Compound; Space group; Theory; MLIP-relaxed volume [Å3/atom]; Formation energy from a machine learning potential at its own optimized geometries [eV atom⁻¹]; Machine-learned force field energy above the hull of competing phases at MLFF-optimised geometries [meV/atom]
IrNbI7; C2/m; the learned potential PET-MAD, at its own relaxed structure and not DFT's; 34.46; -0.376; 57